Zn at the Σ5 (001) twist grain boundary in bcc Mo (one solute atom per 0.99 nm²) was studied in r²SCAN (remark: not checked against measurements), where its E_seg^FS (substitutional site in bulk Mo → most stable site on either fracture surface, negative = bound) equals -1.69 eV.